{"compound": "ordered Ga₀.₇₅Al₀.₂₅N(010) slab", "space_group": "Cm", "system": "6.3 Å film", "method": "r2SCAN", "electron affinity [eV]": 3.64}
{"compound": "calcium aluminum silicon nitride (CaAlSiN₃)", "space_group": "P2₁", "system": "(100) face, 9.8 Å film", "method": "r2SCAN", "electron affinity [eV]": 1.07}
{"compound": "germanium ditelluride (GeTe₂)", "space_group": "C2/c", "system": "(001) face, 17.2 Å film", "method": "AM05", "electron affinity [eV]": 4.73}
{"compound": "dibismuth triselenide (Bi₂Se₃)", "space_group": "R-3c", "system": "(0001) face, 9.7 Å film", "method": "LDA", "electron affinity [eV]": 4.24}
{"compound": "Sn3Se4", "space_group": "C2/m", "system": "(110) surface, 11.5 Å film", "method": "r2SCAN+D3(BJ)-ATM", "electron affinity [eV]": 4.87}
{"compound": "Rb2TiCl4Br2", "space_group": "I4/mmm", "system": "(100) surface, 10.7 Å film", "method": "HISS", "electron affinity [eV]": 4.31}
{"compound": "In2BP3", "space_group": "I-4m2", "system": "(100) surface, 7.5 Å film", "method": "HSE06", "electron affinity [eV]": 4.37}
{"compound": "K₂Li₂ThS₄(010) slab", "space_group": "C2/m", "system": "6.2 Å film", "method": "GAM", "electron affinity [eV]": 1.80}